DFT results

1. Na2SrV4O12 (#125), [110] axis strained uniaxially by +1.5%: PBEsol average lateral strain -0.444 %
2. PbSnO2 (P4mm), +1% uniaxial strain along [001]: PBE+D3(BJ) average lateral strain -0.110 %
3. ordered Sn0.5Ge0.25Si0.25 (#160), [0001] axis strained uniaxially by -1%: LDA average lateral strain 0.292 %
4. NdMn2Si2 (#139), [001] axis strained uniaxially by -1%: PBEsol average lateral strain 0.324 %
5. Mn3Fe3Ni4 (P4/mmm), +1.2% uniaxial strain along [110]: PBEsol (remark: doubtful) average lateral strain -0.428 %
6. Bi2SbTe3 (P3m1), +2.4% uniaxial strain along [1-100]: PBE+D3(BJ) average lateral strain -0.785 %
7. ordered Ge0.75Si0.25 (#187), [0001] axis strained uniaxially by -2%: r²SCAN average lateral strain 0.249 %
8. La3Ti2N3O4 (#119), [001] axis strained uniaxially by -0.5%: PBEsol average lateral strain 0.151 %
9. Pb3SnTi2O9 (#8), [010] axis strained uniaxially by -1%: LDA (remark: doubtful: the cell may not be fully relaxed) average lateral strain 0.280 %
10. ordered In1.5Ga0.5O3 (#146), [0001] axis strained uniaxially by -2.4%: PBE average lateral strain 0.587 %
11. ordered WSe0.25Te1.75 (#156), [1-100] axis strained uniaxially by -2%: rev-vdW-DF2 average lateral strain 0.387 %
12. wurtzite AlAs (P63mc), -1.2% uniaxial strain along [11-20]: PBEsol average lateral strain 0.302 %
13. Ni6BSi2 (#189), [0001] axis strained uniaxially by -1.6%: PBEsol average lateral strain 0.628 %
14. Pt2SnTe6 (P-3m1), -2% uniaxial strain along [1-100]: PBE+D3(BJ) average lateral strain 0.741 %
15. ScIn3Al2N6 (#156), [0001] axis strained uniaxially by +1.5%: PBEsol average lateral strain -0.422 %
16. ordered In0.75Ga0.25Te0.5Se0.5 (#156), [1-100] axis strained uniaxially by +0.5%: PBE+D3(BJ) average lateral strain -0.123 %